Computed values

[PBE] In4Ga3PAs6 in R3m, -1% axial strain in the [0001] direction: length of lattice vector a = 4.231 Å, unit-cell edge length c = 71.81 Å, density = 5.140 g/cc, average nearest-neighbour interatomic distance = 2.540 Å, shortest In–neighbor distance in the first coordination shell = 2.564 Å, longest In–X distance (X = first-shell neighbor) = 2.662 Å
[PBE] W2MoO9 in Cmmm: length of lattice vector a = 7.460 Å, cell parameter along the b axis = 12.89 Å, unit-cell edge length c = 3.829 Å, density = 5.480 g/cc, average nearest-neighbour interatomic distance = 1.915 Å, shortest Mo–neighbor distance in the first coordination shell = 1.912 Å
[PBE] hexagonal Laves phase TiFe2: length of lattice vector a = 4.784 Å, unit-cell edge length c = 7.776 Å, density = 6.877 g/cc, average nearest-neighbour interatomic distance = 2.505 Å; vs observed: a = 4.765, c = 7.797 Å (Laves, MgZn2 type, X-ray diffraction)
[PBEsol] InSe, two-dimensional (2D) nanosheet: length of lattice vector a = 3.996 Å, average nearest-neighbour interatomic distance = 2.640 Å, vertical distance between the top and bottom atoms = 5.339 Å
[PBEsol] Pb4SnSe5 in I4/mmm: length of lattice vector a = 4.293 Å, unit-cell edge length c = 30.36 Å, density = 7.968 g/cc, average nearest-neighbour interatomic distance = 3.015 Å, shortest Se–neighbor distance in the first coordination shell = 2.973 Å, longest Se–X distance (X = first-shell neighbor) = 3.082 Å
[PBEsol] Hg2SSe in P3m1: length of lattice vector a = 4.252 Å, unit-cell edge length c = 6.963 Å, density = 7.803 g/cc, average nearest-neighbour interatomic distance = 2.579 Å, shortest Se–neighbor distance in the first coordination shell = 2.638 Å, longest Se–X distance (X = first-shell neighbor) = 2.670 Å
[PBE] Co10B4CTe in I422, biaxial ε∥ = -1%, (001) plane: length of lattice vector a = 5.310 Å, unit-cell edge length c = 10.54 Å, density = 8.627 g/cc, average nearest-neighbour interatomic distance = 2.035 Å, shortest C–neighbor distance in the first coordination shell = 2.085 Å, longest C–X distance (X = first-shell neighbor) = 2.085 Å
[PBE] TiNb in R-3m, at a pressure of 2.5 GPa: length of lattice vector a = 2.928 Å, unit-cell edge length c = 14.28 Å, density = 6.615 g/cc, average nearest-neighbour interatomic distance = 2.919 Å, shortest Ti–neighbor distance in the first coordination shell = 2.919 Å, longest Ti–X distance (X = first-shell neighbor) = 2.928 Å